Calculated properties

r2SCAN with HSE06 band edges gives Sb incorporated on the Ge sublattice (Sb_Ge) in kesterite Ag₂ZnGeSe₄ a transition level above valence band (+1/0) of 0.81 eV, a transition level below conduction band (+1/0) of 0.45 eV, a transition level above valence band (0/-1) of 1.24 eV and a transition level below conduction band (0/-1) of 0.01 eV.
r2SCAN with HSE06 band edges predicts that antisite Ge on the Zn sublattice (Ge_Zn) in kesterite Cu₂ZnGeS₄ (remark: further charges may be stable) has a transition level above valence band (+2/+1) of 0.67 eV, a transition level below conduction band (+2/+1) of 1.23 eV, a transition level above valence band (+1/0) of 0.92 eV and a transition level below conduction band (+1/0) of 0.98 eV.